Simulation summary

Compound; System; Functional; Remark; Result
non-crystalline SiCN hydrogenated to 39 at.% H (cell formula Si36N22C28H54); reaction Si-H + CH3OH → Si-OCH3 + H2 of one molecule with one Si-H bond, at one 1.49 Å bond picked for a low product, with the attacked Si bonded to 1 H, 1 N and 2 C, and the leaving H to 1 Si; r²SCAN+rVV10; the glass is a bond-switching model; "zero-point correction to the energy of the molecule beside the bond before it reacts (relative to the free gas and the empty glass) 0.04 eV; zero-point correction to the transition-state energy (relative to the free gas and the empty glass) -0.06 eV; zero-point correction to the reaction energy (from the free gas and the empty glass, with the by-product removed to the gas) -0.21 eV"
amorphous SiN:H containing 20 at.% hydrogen (modeled as Si44N62H26); reaction Si-N + NH3 → Si-NH2 + H-N of one molecule with one Si-N bond, at one 1.79 Å bond picked for a low transition state and for a low product, with the attacked Si bonded to 1 H and 3 N, and the leaving N to 1 H and 2 Si at angles of 109° and 136° to the bond; r²SCAN+rVV10; "the glass is a bond-switching model; includes a lasting rearrangement of the glass"; "zero-point correction to the energy of the molecule beside the bond before it reacts (relative to the free gas and the empty glass) 0.09 eV; zero-point correction to the transition-state energy (relative to the free gas and the empty glass) -0.01 eV; zero-point correction to the reaction energy (from the free gas and the empty glass) 0.12 eV"
borophosphosilicate glass with three B and two P to 14 Si (modelled as Si28B6P4O75); reaction Si-O + H2O → Si-OH + H-O of one molecule with one Si-O bond, at one 1.61 Å bond picked as typical, with the attacked Si bonded to 4 O, and the leaving O to 2 Si at an angle of 144° to the bond; r²SCAN+rVV10; "the glass is a bond-switching model; other bonds change too"; zero-point correction to the energy of the molecule beside the bond before it reacts (relative to the free gas and the empty glass) 0.13 eV
amorphous Al2O3; reaction Al-O + H2O → Al-OH + H-O of one molecule with one Al-O bond, at one 1.78 Å bond picked as typical, with the attacked Al bonded to 5 O, and the leaving O to 3 Al at angles of 129° and 136° to the bond; r²SCAN+rVV10; "a learned potential made the glass; other bonds change too"; zero-point correction to the energy of the molecule beside the bond before it reacts (relative to the free gas and the empty glass) 0.15 eV